monoclinic MgSbF$_{5}$ (space group P2$_{1}$/c) (under biaxial strain of +0.8% in the (010) plane) was studied in LDA, where its m$_{e}$* equals 0.88 m₀.

Within vdW-DF-C09, tetragonal ordered K$_{0.5}$Rb$_{0.5}$H (space group P4/mmm) (remark: doubtful) is found to have a m$_{e}$* of 0.41 m₀.

high quartz (SiO$_{2}$) was studied in AM05, where its m$_{e}$* equals 0.53 m₀. As measured, SiO2 (amorphous) has an electron mass of 0.5 m_e (film, tunnelling effective mass, thermally grown thin oxide, Fowler-Nordheim tunnelling).

orthorhombic Sr$_{2}$ZrHfO$_{6}$ (space group Amm2) was studied in PBEsol, where its m$_{e}$* equals 0.59 m₀.

Within r2SCAN+SOC, tetragonal Cu$_{3}$VO$_{4}$ (space group I-42m) is found to have a m$_{e}$* of 0.59 m₀.

Within PBEsol, spinel Y$_{2}$CaS$_{4}$ is found to have a m$_{e}$* of 0.51 m₀.

monoclinic Tl$_{2}$Y$_{2}$S$_{3}$O (space group Pm) (under biaxial strain of +2% in the (001) plane) was studied in r2SCAN+rVV10, where its m$_{e}$* equals 0.65 m₀.

Within AM05, orthorhombic Li$_{2}$VNbO$_{6}$ (space group Amm2) (remark: doubtful) is found to have a m$_{e}$* of 5.02 m₀.